We ran DFT-r2SCAN on the (100) surface of Zn16Si16Sb31N in C2 (remark: may be polar) and found that its surface energy is 0.71 J/m2.